{"compound": "CaCr4C4", "space_group": "I4/m", "system": "(100) face", "method": "r2SCAN meta-GGA", "work function [eV]": 2.64}
{"compound": "Nb8Fe", "space_group": "Fmmm", "system": "(001) face, no spin", "method": "r2SCAN meta-GGA", "work function [eV]": 4.59}
{"compound": "Lu3Cu4Si4", "space_group": "Immm", "system": "(121) face", "method": "r2SCAN meta-GGA", "work function [eV]": 4.14}
{"compound": "CaAg2Si2", "space_group": "I4/mmm", "system": "(213) surface", "method": "r2SCAN meta-GGA", "work function [eV]": 3.87}